transition-state theory on HSE06-D3(BJ)//r²SCAN+rVV10 predicts that the reaction O-H* + Ti(OEt)4 → O-Ti(OEt)3* + EtOH (first ligand exchange) on hydroxylated α-Al2O3(0001), with 15.3 bridging OH per nm² (1.37 nm² supercell) (remark: r2SCAN+rVV10 missed its lab check on barriers; the products lie above the transition state) has a base-10 log of the elementary-step rate constant, in s⁻¹, from the adsorbed initial state at 100 °C of 7.9, a base-10 log of the elementary-step rate constant, in s⁻¹, from the adsorbed initial state at 200 °C of 9.0, a base-10 log of the elementary-step rate constant, in s⁻¹, from the adsorbed initial state at 300 °C of 9.6 and a base-10 log of the elementary-step rate constant, in s⁻¹, from the adsorbed initial state at 400 °C of 10.1.